MACE-MPA-0 (machine-learned potential) gives the (010) surface of ScGaN2 in Pmmn (4.5 Å film) a surface energy of 0.9 J m⁻². r²SCAN predicts that Li7Pb2 in Cmmm has a cell parameter a of 10.03 Å, a unit-cell edge length b of 13.97 Å and a c of 4.755 Å. DFT-LDA predicts that a (11-20)-oriented surface of Al<sub>2</sub>Ga<sub>2</sub>InSb<sub>5</sub> in R3m (6.6 Å thin film) has a theoretical electronic band gap of 0.0 eV. GGA-PBE gives InSbSeTe<sub>2</sub> in Pm a formation energy from the elements of -0.2 eV/atom. DFT-LDA predicts that a (11-20)-oriented surface of C<sub>2</sub>Na<sub>2</sub>Pt in P-3m1 (9.1 Å thin film) has an E<sub>vac</sub> − E<sub>CBM</sub> of 3.6 eV. r²SCAN gives CGeSi<sub>2</sub> in I-42d a formation energy from the elements of 0.1 eV/atom. HSE predicts that a chlorine dopant on an oxygen site (Cl<sub>O</sub>) (next to 1 Hf and 1 Ti) in HfO<sub>6</sub>Pb<sub>2</sub>Ti in Pmm2 (dopant: Cl, 8.33%) has a theoretical widest band gap in the vicinity of the Fermi level of 1.793 eV, a theoretical energy separation between the highest filled and lowest empty states of 1.459 eV, a total magnetic moment per cell of 1 μB and a largest atomic spin magnetic moment of 0.851 μB. r²SCAN predicts that NaInS2 in R-3m (remark: doubtful) has an effective mass of electrons of 0.42 m_e. PBE+D3(BJ) predicts that a neutral tantalum-site vacancy (V<sub>Ta</sub>) (site 2 of 2) in NbSe<sub>8</sub>Ta<sub>3</sub> in P-6m2 (36 atoms per supercell) has a mean outward NN displacement Δr around the defect of -0.053 Å and a maximum displacement of a host atom from its unrelaxed position of 0.087 Å. optB88-vdW predicts that the (11-20) surface of CSi3 in P3m1 (8.4 Å film) (remark: doubtful: the gap is so narrow that the bands may be crossed or inverted) has a theoretical electronic band gap of 0.1 eV. r²SCAN predicts that AlAsInP in Cm has a theoretical electronic band gap of 1.8 eV. PET-OMat-S+D3(BJ) (machine-learned potential) predicts that Al<sub>4</sub>GaInP<sub>6</sub> in P3m1 has an average volume per atom of 21 Å3/atom.